rev-vdW-DF2 predicts that CH3OH adsorbed on Ru(0001) precovered with 2.9 tmm per nm² (1.02 nm² cell, tmm: trimethylenemethane) has an intra-adsorbate C–H bond length of 1.10 Å, an intra-adsorbate C–O bond length of 1.43 Å and an intra-adsorbate O–H bond length of 0.97 Å.